Al2 Ga1 N4 Y1 (space group Pmm2, orthorhombic), keeping the ScGaAl2N4 lattice by DFT-HSE06 -> calculated smallest direct gap 3.719 eV
Cd1 Mg2 O4 Zn1 (space group Cm, monoclinic) by DFT-PBEsol -> mean electron effective mass 0.23 electron masses
Ag1 Au1 In1 Pd1 (space group Pmmm, orthorhombic) by TPSS -> calculated band gap 0.0 eV
C1 N2 Ta2 V1 (space group Pm, monoclinic) by DFT-PBEsol -> lowest optical phonon at the zone centre (negative if imaginary) 130.6 cm⁻¹, electron-phonon coupling constant λ 0.365, electrons' mean free path at 300 K 7.207 nm
Sb4BNAs4 (space group I-4) by DFT-PBEsol -> formation energy 0.3 eV per atom
SnSb2O6 (space group C2/c) by DFT-HSE06 -> calculated smallest direct gap 0.604 eV, hole mass (harmonic mean over directions) 1.156 m_e
NbMo (space group Amm2) by DFT-HSE06 -> calculated band gap 0.0 eV
KTiO3 (space group C2/m) by DFT-PBEsol -> calculated band gap 1.8 eV
Au2 Cd1 I4 (space group I-42m, tetragonal), keeping the Ag2CdI4 lattice by BEEF-vdW (remark: without LO-TO splitting) -> highest zone-center phonon frequency 122 cm⁻¹
O6 Ti1 Y2 Zn1 (space group R-3, rhombohedral) by DFT-r2SCAN -> formation energy -3.2 eV per atom
Co1 Ni1 P4 W2 (space group P-3m1, trigonal) by PBEsol+DMFT -> largest lasting moment of a d shell in the paramagnet 0.085 μB, largest instantaneous moment of a d shell 1.308 μB, mass enhancement of the quasiparticles 1.121
tetragonal strontium hafnium oxide, biaxial ε_∥ = +4.5%, (100) plane by DFT-r2SCAN -> lattice constant c 8.668 Å, density 7.200 g/cm³, mean distance to the nearest neighbour 2.222 Å, shortest distance from Hf to its first shell of neighbours 2.080 Å, longest distance from Hf to its first shell of neighbours 2.167 Å, strain normal to the (100) plane -2.989 % [measured: unstrained SrHfO3 (perovskite): density 7.74 g/cm³ (from unit-cell volume)]
In1 O6 Sc1 Zn3 (space group R3m, rhombohedral) by DFT-PBEsol -> elastic Debye temperature 426.5 K
Hf1 Ni1 P1 (space group P63/mmc, hexagonal) by DFT-r2SCAN -> resistivity times mean free path, ρλ (along c) 11.54 10⁻¹⁶ Ω m²
Al2 N4 Sc1 Y1 (space group R3m, rhombohedral), biaxial ε_∥ = -0.8%, (10-10) plane by SevenNet-0 (machine-learned potential) -> volume 11 Å³ per atom
I4 In1 K3 (space group I4/mmm, tetragonal), uniaxial strain ∥ [100]: +3%, transverse dimensions constant by DFT-PBEsol -> energy relative to the unstrained cell 3.439 meV/atom, uniaxial stress, positive in tension 0.811 GPa